Relaxed structures from a DFT study of Mo(HI)NI adsorbed on Mo/N-terminated β-Mo2N(001)

They can include metastable forms and reference structures, such as a clean host or a free molecule. Learned potentials proposed many of the starting structures, and made any amorphous part.

A slab (HI2Mo73N37), relaxed in rev-vdW-DF2 with the first 72 atoms held:
113
Lattice="12.0037 0 0 -3.0009 9.0027 0 0 0 27.5" pbc="T T F"
Mo 1.511 1.5 6
Mo 7.512 1.5 6
Mo -1.49 4.501 6
Mo 4.511 4.501 6
Mo 1.51 7.502 6
Mo 7.512 7.502 6
N 0.01 0 6.094
N 6.012 0 6.094
N 3.011 3.001 6.094
N 9.013 3.001 6.094
N 0.01 6.002 6.094
N 6.012 6.002 6.094
Mo 4.511 1.5 6.189
Mo 10.513 1.5 6.189
Mo 1.511 4.501 6.189
Mo 7.512 4.501 6.189
Mo -1.49 7.502 6.189
Mo 4.511 7.502 6.189
Mo 3.011 0 7.997
Mo 9.013 0 7.997
Mo 0.01 3.001 7.997
Mo 6.012 3.001 7.997
Mo 3.011 6.002 7.997
Mo 9.013 6.002 7.997
N 1.511 1.5 8.091
N 7.512 1.5 8.091
N -1.49 4.501 8.091
N 4.511 4.501 8.091
N 1.51 7.502 8.091
N 7.512 7.502 8.091
Mo 0.01 0 8.185
Mo 6.012 0 8.185
Mo 3.011 3.001 8.185
Mo 9.013 3.001 8.185
Mo 0.01 6.002 8.185
Mo 6.012 6.002 8.185
Mo 4.511 1.5 9.993
Mo 10.513 1.5 9.993
Mo 1.511 4.501 9.993
Mo 7.512 4.501 9.993
Mo -1.49 7.502 9.993
Mo 4.511 7.502 9.993
N 3.011 0 10.088
N 9.013 0 10.088
N 0.01 3.001 10.088
N 6.012 3.001 10.088
N 3.011 6.002 10.088
N 9.013 6.002 10.088
Mo 1.511 1.5 10.182
Mo 7.512 1.5 10.182
Mo -1.49 4.501 10.182
Mo 4.511 4.501 10.182
Mo 1.51 7.502 10.182
Mo 7.512 7.502 10.182
Mo 0.01 0 11.99
Mo 6.012 0 11.99
Mo 3.011 3.001 11.99
Mo 9.013 3.001 11.99
Mo 0.01 6.002 11.99
Mo 6.012 6.002 11.99
N 4.511 1.5 12.084
N 10.513 1.5 12.084
N 1.511 4.501 12.084
N 7.512 4.501 12.084
N -1.49 7.502 12.084
N 4.511 7.502 12.084
Mo 3.011 0 12.178
Mo 9.013 0 12.178
Mo 0.01 3.001 12.178
Mo 6.012 3.001 12.178
Mo 3.011 6.002 12.178
Mo 9.013 6.002 12.178
N -0.017 6.025 14.04
N 3.025 8.984 14.044
N 0.005 0.011 14.053
Mo 1.516 1.522 14.149
Mo 7.5 1.488 14.128
N 3.017 3.011 14.067
N 9.004 3 14.052
N 6.016 5.988 14.071
Mo 1.559 7.492 14.108
Mo 4.53 1.529 14.208
Mo 4.548 4.448 14.206
Mo -1.49 4.501 14.158
Mo 1.456 4.517 14.202
Mo -1.572 7.43 14.219
Mo 7.534 7.492 14.161
Mo 10.493 1.489 14.264
Mo 7.538 4.534 14.258
Mo 4.519 7.511 14.263
Mo 0.035 3.02 16.003
Mo 9.015 3.037 16.042
Mo 2.981 6.014 16.003
Mo 9 6 15.991
Mo -0.015 8.919 16.007
Mo 6.031 8.964 15.973
Mo 8.998 8.996 16.046
Mo 5.93 0.151 16.121
Mo 5.95 2.878 16.123
Mo 2.961 3.271 16.125
Mo 0.004 5.944 16.065
Mo 6.021 6.043 16.064
N 1.5 1.516 16.247
N 7.643 1.472 16.216
N 1.518 7.461 16.218
N 10.478 4.513 16.309
N 4.601 4.588 16.364
N 7.543 7.498 16.361
Mo 3.732 1.437 17.727
N 5.543 1.482 17.68
I 1.467 4.507 18.243
I -0.783 8.981 19.534
H 2.248 0.739 21.058

A slab (HI2Mo73N37), relaxed in rev-vdW-DF2 with the first 72 atoms held:
113
Lattice="12.0037 0 0 -3.0009 9.0027 0 0 0 27.5" pbc="T T F"
Mo 1.511 1.5 6
Mo 7.512 1.5 6
Mo -1.49 4.501 6
Mo 4.511 4.501 6
Mo 1.51 7.502 6
Mo 7.512 7.502 6
N 0.01 0 6.094
N 6.012 0 6.094
N 3.011 3.001 6.094
N 9.013 3.001 6.094
N 0.01 6.002 6.094
N 6.012 6.002 6.094
Mo 4.511 1.5 6.189
Mo 10.513 1.5 6.189
Mo 1.511 4.501 6.189
Mo 7.512 4.501 6.189
Mo -1.49 7.502 6.189
Mo 4.511 7.502 6.189
Mo 3.011 0 7.997
Mo 9.013 0 7.997
Mo 0.01 3.001 7.997
Mo 6.012 3.001 7.997
Mo 3.011 6.002 7.997
Mo 9.013 6.002 7.997
N 1.511 1.5 8.091
N 7.512 1.5 8.091
N -1.49 4.501 8.091
N 4.511 4.501 8.091
N 1.51 7.502 8.091
N 7.512 7.502 8.091
Mo 0.01 0 8.185
Mo 6.012 0 8.185
Mo 3.011 3.001 8.185
Mo 9.013 3.001 8.185
Mo 0.01 6.002 8.185
Mo 6.012 6.002 8.185
Mo 4.511 1.5 9.993
Mo 10.513 1.5 9.993
Mo 1.511 4.501 9.993
Mo 7.512 4.501 9.993
Mo -1.49 7.502 9.993
Mo 4.511 7.502 9.993
N 3.011 0 10.088
N 9.013 0 10.088
N 0.01 3.001 10.088
N 6.012 3.001 10.088
N 3.011 6.002 10.088
N 9.013 6.002 10.088
Mo 1.511 1.5 10.182
Mo 7.512 1.5 10.182
Mo -1.49 4.501 10.182
Mo 4.511 4.501 10.182
Mo 1.51 7.502 10.182
Mo 7.512 7.502 10.182
Mo 0.01 0 11.99
Mo 6.012 0 11.99
Mo 3.011 3.001 11.99
Mo 9.013 3.001 11.99
Mo 0.01 6.002 11.99
Mo 6.012 6.002 11.99
N 4.511 1.5 12.084
N 10.513 1.5 12.084
N 1.511 4.501 12.084
N 7.512 4.501 12.084
N -1.49 7.502 12.084
N 4.511 7.502 12.084
Mo 3.011 0 12.178
Mo 9.013 0 12.178
Mo 0.01 3.001 12.178
Mo 6.012 3.001 12.178
Mo 3.011 6.002 12.178
Mo 9.013 6.002 12.178
N 3.009 2.981 14.024
N 9.024 2.996 14.042
N 0 0.004 14.062
Mo -1.466 4.494 14.108
Mo 4.488 4.492 14.139
N 0.009 6.005 14.069
N 6.007 5.987 14.051
N 3.028 8.987 14.052
Mo 1.486 1.549 14.167
Mo 4.55 1.469 14.241
Mo 7.524 1.495 14.162
Mo 1.494 4.454 14.233
Mo 1.483 7.483 14.161
Mo 7.472 7.527 14.163
Mo 4.595 7.565 14.207
Mo 10.498 1.483 14.255
Mo 7.498 4.497 14.254
Mo -1.471 7.508 14.258
Mo 5.989 2.999 15.986
Mo 8.971 2.994 16.034
Mo 8.987 6.026 15.959
Mo -2.932 8.972 16.049
Mo 0.012 8.986 16
Mo 5.989 8.994 16.002
Mo 2.967 2.892 16.114
Mo 0.042 3.123 16.108
Mo 3.055 6.056 16.054
Mo 6.055 6.066 16.071
Mo 3.076 8.97 16.068
N 4.576 4.484 16.227
N 10.377 4.533 16.181
Mo 0.104 5.874 16.15
N 1.474 1.442 16.345
N 7.505 1.514 16.306
N 1.478 7.568 16.289
N 7.542 7.55 16.32
N 0.387 4.468 17.698
Mo 2.196 4.488 17.829
I 4.535 7.48 18.238
I 3.796 3.136 19.645
H 3.837 3.942 21.154

A slab (HI2Mo73N37), relaxed in rev-vdW-DF2 with the first 72 atoms held:
113
Lattice="12.0037 0 0 -3.0009 9.0027 0 0 0 27.5" pbc="T T F"
Mo 1.511 1.5 6
Mo 7.512 1.5 6
Mo -1.49 4.501 6
Mo 4.511 4.501 6
Mo 1.51 7.502 6
Mo 7.512 7.502 6
N 0.01 0 6.094
N 6.012 0 6.094
N 3.011 3.001 6.094
N 9.013 3.001 6.094
N 0.01 6.002 6.094
N 6.012 6.002 6.094
Mo 4.511 1.5 6.189
Mo 10.513 1.5 6.189
Mo 1.511 4.501 6.189
Mo 7.512 4.501 6.189
Mo -1.49 7.502 6.189
Mo 4.511 7.502 6.189
Mo 3.011 0 7.997
Mo 9.013 0 7.997
Mo 0.01 3.001 7.997
Mo 6.012 3.001 7.997
Mo 3.011 6.002 7.997
Mo 9.013 6.002 7.997
N 1.511 1.5 8.091
N 7.512 1.5 8.091
N -1.49 4.501 8.091
N 4.511 4.501 8.091
N 1.51 7.502 8.091
N 7.512 7.502 8.091
Mo 0.01 0 8.185
Mo 6.012 0 8.185
Mo 3.011 3.001 8.185
Mo 9.013 3.001 8.185
Mo 0.01 6.002 8.185
Mo 6.012 6.002 8.185
Mo 4.511 1.5 9.993
Mo 10.513 1.5 9.993
Mo 1.511 4.501 9.993
Mo 7.512 4.501 9.993
Mo -1.49 7.502 9.993
Mo 4.511 7.502 9.993
N 3.011 0 10.088
N 9.013 0 10.088
N 0.01 3.001 10.088
N 6.012 3.001 10.088
N 3.011 6.002 10.088
N 9.013 6.002 10.088
Mo 1.511 1.5 10.182
Mo 7.512 1.5 10.182
Mo -1.49 4.501 10.182
Mo 4.511 4.501 10.182
Mo 1.51 7.502 10.182
Mo 7.512 7.502 10.182
Mo 0.01 0 11.99
Mo 6.012 0 11.99
Mo 3.011 3.001 11.99
Mo 9.013 3.001 11.99
Mo 0.01 6.002 11.99
Mo 6.012 6.002 11.99
N 4.511 1.5 12.084
N 10.513 1.5 12.084
N 1.511 4.501 12.084
N 7.512 4.501 12.084
N -1.49 7.502 12.084
N 4.511 7.502 12.084
Mo 3.011 0 12.178
Mo 9.013 0 12.178
Mo 0.01 3.001 12.178
Mo 6.012 3.001 12.178
Mo 3.011 6.002 12.178
Mo 9.013 6.002 12.178
N 11.987 0.024 14.041
N 3.024 2.983 14.044
Mo 1.558 1.49 14.105
N 9.008 3.013 14.053
Mo -1.484 4.523 14.15
Mo 4.499 4.487 14.129
N 0.016 6.013 14.067
N 6.003 6.002 14.052
N 3.015 8.99 14.07
Mo 10.432 1.429 14.218
Mo 7.534 1.49 14.161
Mo 1.529 4.53 14.208
Mo 1.547 7.449 14.207
Mo -1.546 7.517 14.202
Mo 7.513 7.502 14.159
Mo 4.518 1.508 14.263
Mo 7.492 4.49 14.264
Mo 4.538 7.536 14.258
Mo 2.98 0.013 16.003
Mo -0.014 2.916 16.007
Mo 6.031 2.962 15.972
Mo 8.999 2.994 16.047
Mo 6.012 6.037 16.043
Mo 9.038 6.02 16.002
Mo 5.999 9.001 15.991
Mo 6.021 0.039 16.064
Mo 2.932 3.155 16.121
Mo 2.95 5.883 16.124
Mo -0.04 6.271 16.125
Mo 9.003 8.942 16.065
N 1.518 1.457 16.216
N -1.5 4.516 16.248
N 4.643 4.473 16.217
N 7.475 7.511 16.311
N 7.543 1.496 16.36
N 1.6 7.589 16.365
Mo 0.732 4.437 17.727
N 2.543 4.489 17.68
I -1.537 7.506 18.244
I -0.776 2.974 19.535
H -0.739 3.729 21.063

A slab (HI2Mo73N37), relaxed in rev-vdW-DF2 with the first 72 atoms held:
113
Lattice="12.0037 0 0 -3.0009 9.0027 0 0 0 27.5" pbc="T T F"
Mo 1.511 1.5 6
Mo 7.512 1.5 6
Mo -1.49 4.501 6
Mo 4.511 4.501 6
Mo 1.51 7.502 6
Mo 7.512 7.502 6
N 0.01 0 6.094
N 6.012 0 6.094
N 3.011 3.001 6.094
N 9.013 3.001 6.094
N 0.01 6.002 6.094
N 6.012 6.002 6.094
Mo 4.511 1.5 6.189
Mo 10.513 1.5 6.189
Mo 1.511 4.501 6.189
Mo 7.512 4.501 6.189
Mo -1.49 7.502 6.189
Mo 4.511 7.502 6.189
Mo 3.011 0 7.997
Mo 9.013 0 7.997
Mo 0.01 3.001 7.997
Mo 6.012 3.001 7.997
Mo 3.011 6.002 7.997
Mo 9.013 6.002 7.997
N 1.511 1.5 8.091
N 7.512 1.5 8.091
N -1.49 4.501 8.091
N 4.511 4.501 8.091
N 1.51 7.502 8.091
N 7.512 7.502 8.091
Mo 0.01 0 8.185
Mo 6.012 0 8.185
Mo 3.011 3.001 8.185
Mo 9.013 3.001 8.185
Mo 0.01 6.002 8.185
Mo 6.012 6.002 8.185
Mo 4.511 1.5 9.993
Mo 10.513 1.5 9.993
Mo 1.511 4.501 9.993
Mo 7.512 4.501 9.993
Mo -1.49 7.502 9.993
Mo 4.511 7.502 9.993
N 3.011 0 10.088
N 9.013 0 10.088
N 0.01 3.001 10.088
N 6.012 3.001 10.088
N 3.011 6.002 10.088
N 9.013 6.002 10.088
Mo 1.511 1.5 10.182
Mo 7.512 1.5 10.182
Mo -1.49 4.501 10.182
Mo 4.511 4.501 10.182
Mo 1.51 7.502 10.182
Mo 7.512 7.502 10.182
Mo 0.01 0 11.99
Mo 6.012 0 11.99
Mo 3.011 3.001 11.99
Mo 9.013 3.001 11.99
Mo 0.01 6.002 11.99
Mo 6.012 6.002 11.99
N 4.511 1.5 12.084
N 10.513 1.5 12.084
N 1.511 4.501 12.084
N 7.512 4.501 12.084
N -1.49 7.502 12.084
N 4.511 7.502 12.084
Mo 3.011 0 12.178
Mo 9.013 0 12.178
Mo 0.01 3.001 12.178
Mo 6.012 3.001 12.178
Mo 3.011 6.002 12.178
Mo 9.013 6.002 12.178
N 0.012 6.022 14.024
N 6 6.007 14.044
N 11.997 0.016 14.051
N 3.012 2.998 14.069
N 9.017 3.016 14.05
Mo -1.466 4.51 14.138
Mo 4.487 4.507 14.114
N 3.021 8.998 14.062
Mo 10.43 1.437 14.207
Mo 1.538 1.52 14.158
Mo 7.553 1.476 14.163
Mo 1.527 4.549 14.233
Mo -1.529 7.534 14.24
Mo 1.537 7.453 14.168
Mo 7.502 7.509 14.162
Mo 4.493 1.497 14.258
Mo 7.526 4.505 14.255
Mo 4.527 7.52 14.255
Mo 3.008 0.016 15.999
Mo 5.953 0.032 16.049
Mo 9.035 0.008 16.002
Mo 6.037 2.975 15.961
Mo 6.053 6.009 16.035
Mo 9.036 6.003 15.986
Mo 11.947 0.033 16.067
Mo -0.033 2.945 16.052
Mo 8.971 2.937 16.07
Mo 2.921 3.133 16.15
Mo 2.979 5.881 16.109
Mo 0.053 6.115 16.114
N 4.65 4.471 16.188
N 10.45 4.518 16.225
N 1.544 1.436 16.284
N 7.484 1.454 16.32
N 7.519 7.489 16.307
N 1.549 7.562 16.346
N 2.631 4.538 17.701
Mo 0.823 4.515 17.827
I 10.495 1.523 18.238
I -0.786 5.867 19.636
H -0.84 5.057 21.144

A slab (HI2Mo73N37), relaxed in rev-vdW-DF2 with the first 72 atoms held:
113
Lattice="12.0037 0 0 -3.0009 9.0027 0 0 0 27.5" pbc="T T F"
Mo 1.511 1.5 6
Mo 7.512 1.5 6
Mo -1.49 4.501 6
Mo 4.511 4.501 6
Mo 1.51 7.502 6
Mo 7.512 7.502 6
N 0.01 0 6.094
N 6.012 0 6.094
N 3.011 3.001 6.094
N 9.013 3.001 6.094
N 0.01 6.002 6.094
N 6.012 6.002 6.094
Mo 4.511 1.5 6.189
Mo 10.513 1.5 6.189
Mo 1.511 4.501 6.189
Mo 7.512 4.501 6.189
Mo -1.49 7.502 6.189
Mo 4.511 7.502 6.189
Mo 3.011 0 7.997
Mo 9.013 0 7.997
Mo 0.01 3.001 7.997
Mo 6.012 3.001 7.997
Mo 3.011 6.002 7.997
Mo 9.013 6.002 7.997
N 1.511 1.5 8.091
N 7.512 1.5 8.091
N -1.49 4.501 8.091
N 4.511 4.501 8.091
N 1.51 7.502 8.091
N 7.512 7.502 8.091
Mo 0.01 0 8.185
Mo 6.012 0 8.185
Mo 3.011 3.001 8.185
Mo 9.013 3.001 8.185
Mo 0.01 6.002 8.185
Mo 6.012 6.002 8.185
Mo 4.511 1.5 9.993
Mo 10.513 1.5 9.993
Mo 1.511 4.501 9.993
Mo 7.512 4.501 9.993
Mo -1.49 7.502 9.993
Mo 4.511 7.502 9.993
N 3.011 0 10.088
N 9.013 0 10.088
N 0.01 3.001 10.088
N 6.012 3.001 10.088
N 3.011 6.002 10.088
N 9.013 6.002 10.088
Mo 1.511 1.5 10.182
Mo 7.512 1.5 10.182
Mo -1.49 4.501 10.182
Mo 4.511 4.501 10.182
Mo 1.51 7.502 10.182
Mo 7.512 7.502 10.182
Mo 0.01 0 11.99
Mo 6.012 0 11.99
Mo 3.011 3.001 11.99
Mo 9.013 3.001 11.99
Mo 0.01 6.002 11.99
Mo 6.012 6.002 11.99
N 4.511 1.5 12.084
N 10.513 1.5 12.084
N 1.511 4.501 12.084
N 7.512 4.501 12.084
N -1.49 7.502 12.084
N 4.511 7.502 12.084
Mo 3.011 0 12.178
Mo 9.013 0 12.178
Mo 0.01 3.001 12.178
Mo 6.012 3.001 12.178
Mo 3.011 6.002 12.178
Mo 9.013 6.002 12.178
N 6.008 0 14.034
Mo 7.435 1.578 14.025
N 9.008 3.015 14.046
N 6.015 6.013 14.046
N 3.001 2.996 14.054
N 0.029 5.975 14.063
N -2.992 8.977 14.062
Mo 1.48 1.504 14.157
Mo 10.541 1.517 14.211
Mo -1.438 4.435 14.185
Mo 1.575 4.537 14.245
Mo 4.531 4.529 14.162
Mo 4.454 7.432 14.243
Mo -1.481 7.467 14.242
Mo 1.543 7.468 14.152
Mo 7.512 7.498 14.192
Mo 4.507 1.512 14.253
Mo 7.513 4.516 14.292
Mo 8.889 0.079 15.954
Mo 5.988 3.003 15.979
Mo 9.041 2.983 16.044
Mo 3.009 5.977 15.999
Mo 9.114 5.972 16
Mo 0.023 8.935 15.969
Mo 2.943 8.994 16.028
Mo 0.03 0.107 16.123
Mo 3.049 3.005 16.05
Mo 0.009 5.991 16.056
Mo 6.013 6.029 16.142
N 7.426 1.539 16.195
Mo -0.061 2.828 16.192
N 1.703 1.465 16.284
N 4.514 4.521 16.314
N -1.439 4.44 16.368
N 7.724 7.387 16.376
N 1.53 7.452 16.352
N 11.248 1.457 17.478
Mo 7.13 8.834 17.859
I 6.055 6.388 19.009
I 8.417 1.529 19.372
H 9.039 1.818 20.892
